DFT results

[LDA] platinum monoboride (P6₃/mmc): calculated bandgap = 0.00 eV